Within DFT (r2SCAN), the (11-20) surface of Co₄ZnGa₃ intermetallic [R-3m, #166] (8.0 Å thick film) is found to have a calculated band gap of 0.0 eV.

CaLa₅Au₆ intermetallic [Immm, #71] was studied in optB88-vdW, where its calculated band gap equals 0.0 eV.

The (100) surface of NbMo₄ intermetallic [I4/m, #87] (7.1 Å thick film) was studied in hybrid DFT (HSE06), where its calculated band gap equals 0.0 eV.

The (11-20) surface of HgGa4As4S [R3m] (4.0 Å film) was studied in HSEsol (remark: doubtful: the cells may differ in a second way, such as a distortion that only some of them made, so their differences needn't come from the stated change), where its calculated band gap equals 2.2 eV.

Within DFT (r2SCAN), the (001) surface of ZrRh₈Sb₂ (zirconium rhodium antimonide) [Immm, #71] (12.1 Å thick film) is found to have a calculated band gap of 0.0 eV.

Sn₃ZnO₄ (tin zinc oxide) [Amm2, #38] was studied in rVV10, where its calculated band gap equals 0.9 eV.

In the lab, bulk InSbSe3 (α, orthorhombic) shows a band gap of 1.1 eV. An isolated sheet of InSbSe₃ [P3m1, #156] (2-layer) was studied in N12-SX, where its calculated band gap equals 0.8 eV.

Within HISS, Ti2MnTe6 [C2/m] is found to have a calculated band gap of 0.0 eV.